DFT results

When TaWN2 (P3m1) is calculated with PBE, the computed band gap is 0.00 eV. We ran PBE on the Pd_Ru defect (next to 8 Al and 2 Co) in Ru2CoCuAl8 (P4/mmm) (1 in 8) and found that its density of states within about 0.4 eV of the Fermi level is 0.395 states/eV per atom.